First-principles data

At the harmonic transition-state theory on RPBE//rev-vdW-DF2 level, the reaction Ru(chd)(CO)3* + O* → Ru(chd)(CO)2* + CO2* on Ru(0001) precovered with 7.5 O per nm² (1.59 nm² cell, chd: 1,3-cyclohexadiene) (remark: the barrier may be too low, as DFT didn't follow the whole path; DFT didn't follow the whole path; may be too fast, as any rise to the separated fragments isn't counted) shows a log₁₀(k1/s⁻¹), forward step, per site with θ = 1 for each adsorbed reactant, T = 200 °C of -9.0, a log₁₀(k1/s⁻¹), forward step, per site with θ = 1 for each adsorbed reactant, T = 300 °C of -5.1 and a log₁₀(k1/s⁻¹), forward step, per site with θ = 1 for each adsorbed reactant, T = 400 °C of -2.3.